First-principles data

compound & space group & method & vanadium electric field gradient (Vzz) [×10²¹ V/m²] & ηQ(V) & magnitude of e²qQ/h at the V site [MHz] & highest V NQR frequency [MHz] & chromium electric field gradient (Vzz) [×10²¹ V/m²] & ηQ(Cr) \\
\hline
V2W3Cr2 & R-3m & r2SCAN meta-GGA & 0.53 & 0.00 & 0.671 & 0.144 & 0.57 & 0.00 \\